DFT results

crystal; symmetry; system; method; remark; metastable transition level above valence band (-1/-2) [eV]; metastable transition level below conduction band (-1/-2) [eV]
monoclinic HfO2; P21/c; Sc on Hf's site next to Sr on Hf's site; hybrid DFT (HSE06); the host may rearrange around Sc_Hf–Sr_Hf(-1); 1.72; 3.97